PBE predicts that Mn2IrPd [P4/mmm] has a magnetic moment per atom of 0.0 μB/atom.
PBE+D3(BJ) gives TaWS2Se2 [P3m1] (at 2 GPa) an atomic volume of 19 Å³/atom.
PBEsol gives AgGaSeTe [Cm] (uniaxial strain ε = -1.6% along [001]) a theoretical VBM–CBM gap of 0.0 eV.
PBE+D3(BJ) gives GaS [R3m] (uniaxial strain ε = +1.2% along [0001]) an average transverse strain of -0.080 %.